{"formula": "monoclinic In3Zr2HfMg6", "sg": "C2/m", "xc": "r²SCAN", "mean distance from Hf to its 12 nearest neighbours [Å]": 3.108, "mean distance from Zr to its 12 nearest neighbours [Å]": 3.113}